DFT results

DFT (PBEsol) run on manganese monogermanide(001) surface (#198), 7.0-Å-thick slab finished: surface formation energy = 1.6 J/m²
DFT (PBEsol) run on C54 titanium disilicide(001) surface, 8.5-Å-thick slab finished: surface formation energy = 2.2 J/m²
DFT (PBE) run on Ag1 Co1(11-20) surface (#187), 4.1-Å-thick slab finished: surface formation energy = 1.1 J/m²
DFT (PBE) run on Al2 N1 P1(10-10) surface (#166), 5.5-Å-thick slab finished: surface formation energy = 0.3 J/m²
PET-OMat-S+D3(BJ) (machine-learned potential) run on Nb1 P2 Ta1(010) surface (#44), 10.0-Å-thick slab finished: surface formation energy = 3.4 J/m²
DFT-LDA run on Ti6C5N (C2/m), (010) surface, 13.5 Å film finished: surface formation energy = 4.3 J/m²
DFT (PBEsol) run on WC-type niobium nitride(11-20) surface (#187), 5.9-Å-thick slab finished: surface formation energy = 3.2 J/m²
DFT (PBEsol) run on Ge2 Pb1 Si1(11-20) surface (#156), 6.3-Å-thick slab finished: surface formation energy = 0.7 J/m²
PET-OMAD-S (machine-learned potential) run on B2 Nb1 Ta1(010) surface (#38), 9.8-Å-thick slab finished: surface formation energy = 3.9 J/m²
DFT-LDA run on Ga2InP2As (Imm2), (010) surface, 18.0 Å film (remark: doubtful: it includes the strain energy of another functional's geometry) finished: surface formation energy = 0.9 J/m²
DFT-LDA run on C2 Si1 Ti1(11-20) surface (#156), 9.7-Å-thick slab (remark: doubtful: it includes the strain energy of another functional's geometry) finished: surface formation energy = 2.3 J/m²
DFT (PBE) run on indium antimonide-I(110) surface, 4.7-Å-thick slab finished: surface formation energy = 0.3 J/m²
DFT-LDA run on Al2 In1 P3(11-20) surface (#156), 6.0-Å-thick slab (remark: doubtful: it includes the strain energy of another functional's geometry) finished: surface formation energy = 1.0 J/m²
DFT (r2SCAN) run on indium(I) chloride(100) surface (#63), 6.4-Å-thick slab finished: surface formation energy = 0.2 J/m²
DFT-LDA run on Hg1 Te2 Zn1(11-20) surface (#160), 8.9-Å-thick slab finished: surface formation energy = 0.3 J/m²
DFT (PBE) run on Al6As2PSb3 (Cm), (010) surface, 6.2 Å film (remark: doubtful: it includes the strain energy of another functional's geometry) finished: surface formation energy = 0.6 J/m²
MACE-MPA-0 (machine-learned potential) run on Co1 Ni1 Pd1(11-20) surface (#156), 5.2-Å-thick slab finished: surface formation energy = 1.8 J/m²
DFT-LDA run on Al1 In1 N3 Sc1(11-20) surface (#156), 9.4-Å-thick slab (remark: doubtful: it includes the strain energy of another functional's geometry) finished: surface formation energy = 2.2 J/m²
EAM (force field) run on Al1 Cu1 Ni1(11-20) surface (#156), 6.7-Å-thick slab finished: surface formation energy = 1.5 J/m²
DFT-LDA run on FeB-type TiSi (Pnma), (010) surface, 3.6 Å film (remark: doubtful: it includes the strain energy of another functional's geometry) finished: surface formation energy = 2.3 J/m²
PET-OMAD-S (machine-learned potential) run on LiRuGa2 (Fm-3m), (110) surface, 6.4 Å film finished: surface formation energy = 1.1 J/m²
DFT (r2SCAN) run on O3 Sb1 Ti1(11-20) surface (#160), 5.6-Å-thick slab finished: surface formation energy = 0.1 J/m²
LDA (VWN) run on La3Sn (Pm-3m), (111) surface, 5.8 Å film (remark: doubtful: it includes the strain energy of another functional's geometry) finished: surface formation energy = 0.9 J/m²
PET-OMat-S (machine-learned potential) run on wurtzite aluminum phosphide(10-10) surface (#186), 13.4-Å-thick slab finished: surface formation energy = 0.8 J/m²